Calculated properties

compound & space group & system & functional & remark & result & experiment \\
\hline
CsHI$_{2}$ & I4/mcm, No. 140 & -1.5% [100] uniaxial strain & r2SCAN+SOC & - & hole conductivity effective mass (directional harmonic mean) 0.802 m_e; strain energy per atom 0.316 meV/atom; uniaxial tensile stress (negative in compression) -0.158 GPa & - \\
Sc$_{2}$LiNaS$_{4}$ & P3m1, No. 156 & -4.5% (0001) biaxial strain & DFT-PBEsol & - & hole conductivity effective mass (directional harmonic mean) 0.447 m_e; strain energy per atom 38.05 meV/atom; average in-plane normal stress (+ tensile, − compressive) -7.650 GPa & - \\
MgAg2ZrSe4 & I-4 & +3.6% biaxial strain in the (001) plane & AM05 & - & hole conductivity effective mass (directional harmonic mean) 1.071 m_e & - \\
MnCu$_{2}$SiSe$_{4}$ & I$\bar{4}$2m, No. 121 & - & AK13 & - & hole conductivity effective mass (directional harmonic mean) 0.433 m_e; maximum spin magnetic moment on a single atom 4.408 μ_B & - \\
AuRbF$_{6}$ & R$\bar{3}$m, No. 166 & - & DFT (r2SCAN) & doubtful: two programs disagree under PBEsol & hole conductivity effective mass (directional harmonic mean) 3.963 m_e & - \\
Li2ZnSiSe2Te2 & C2 & - & rMGGAC & - & hole conductivity effective mass (directional harmonic mean) 1.071 m_e & - \\
Zn$_{2}$CdMgO$_{4}$ & R3m, No. 160 & - & DFT-PBEsol & - & hole conductivity effective mass (directional harmonic mean) 0.395 m_e & - \\
Se & R$\bar{3}$, No. 148 & at 1.5 GPa & EV93 & doubtful & hole conductivity effective mass (directional harmonic mean) 1.765 m_e & Se (trigonal, P3121) at ambient pressure: hole mass 1.4 m_e (density-of-states) \\
HgRb$_{2}$Cs$_{2}$Sb$_{2}$ & R$\bar{3}$m, No. 166 & +1% (0001) biaxial strain & PBEsol+D3 & - & hole conductivity effective mass (directional harmonic mean) 1.171 m_e & - \\
CaBa$_{3}$Te$_{2}$Se$_{2}$ & Ima2, No. 46 & - & DFT (r2SCAN) & - & hole conductivity effective mass (directional harmonic mean) 0.467 m_e; energy per atom referenced to the Cmmm atomic arrangement -38.89 meV/atom & - \\
SnGe5N8 & F-43m & - & DFT-PBEsol & - & hole conductivity effective mass (directional harmonic mean) 0.950 m_e; Voigt–Reuss–Hill shear modulus 137.3 GPa; isotropic Young's modulus in the Voigt–Reuss–Hill (VRH) scheme 340.9 GPa; elastic stiffness constant C$_{11}$ 329.0 GPa; elastic stiffness constant C$_{12}$ 164.5 GPa & - \\
SiAs$_{2}$O$_{7}$ & P6$_{3}$/m, No. 176 & - & DFT (r2SCAN) & - & hole conductivity effective mass (directional harmonic mean) 2.876 m_e & - \\
Se2S & P21 & -2.4% biaxial strain in the (001) plane & r2SCAN+D3(BJ) & doubtful: it relaxed to a cell whose proportions differ from the given one's by over 8% & hole conductivity effective mass (directional harmonic mean) 0.862 m_e; strain energy per atom 2.740 meV/atom; average in-plane normal stress (+ tensile, − compressive) -0.634 GPa & - \\
vacancy-ordered double perovskite Rb$_{2}$SeBr$_{6}$ & Fm$\bar{3}$m, No. 225 & - & TASK & - & hole conductivity effective mass (directional harmonic mean) 2.206 m_e & - \\
CdKCO$_{3}$F & P$\bar{6}$m2, No. 187 & - & DFT (LDA) & doubtful & hole conductivity effective mass (directional harmonic mean) 6.485 m_e & - \\
LuAgTeSe & P2/m & - & SCAN+rVV10 & - & hole conductivity effective mass (directional harmonic mean) 0.198 m_e & - \\
C$_{2}$H$_{7}$N$_{3}$S$_{2}$ & P$\bar{1}$, No. 2 & - & r2SCAN+D3(BJ) & doubtful & hole conductivity effective mass (directional harmonic mean) 4.755 m_e & - \\
Al$_{4}$GaN$_{5}$ & I4/m, No. 87 & -3% [100] uniaxial strain & mTASK & - & hole conductivity effective mass (directional harmonic mean) 0.561 m_e & - \\
AgKO$_{2}$ & Pmmm, No. 47 & (001) biaxial strain, ε$_{∥}$ = -3%, ε$_{⊥}$ = 0 & SCAN & doubtful & hole conductivity effective mass (directional harmonic mean) 1.621 m_e & - \\
GaCd$_{2}$CuS$_{4}$ & I$\bar{4}$2m, No. 121 & -0.5% [001] uniaxial strain & DFT-PBEsol & - & hole conductivity effective mass (directional harmonic mean) 0.391 m_e; strain energy per atom 0.084 meV/atom; uniaxial tensile stress (negative in compression) -0.216 GPa & - \\
SnGe4SiN8 & Pm & - & mBJ & doubtful & hole conductivity effective mass (directional harmonic mean) 8.961 m_e & - \\
Be2Mg3Se2Te3 & R3m & on the lattice of Be2Cd3Se2Te3 & MGGAC & - & hole conductivity effective mass (directional harmonic mean) 0.592 m_e & - \\
CdAgCuSiSe$_{2}$Te$_{2}$ & P1, No. 1 & - & DFT (r2SCAN) & - & hole conductivity effective mass (directional harmonic mean) 0.256 m_e & - \\
C14H14Cl2HgN2O & P-1 & at 3 GPa & DFT (r2SCAN) & - & hole conductivity effective mass (directional harmonic mean) 3.567 m_e & - \\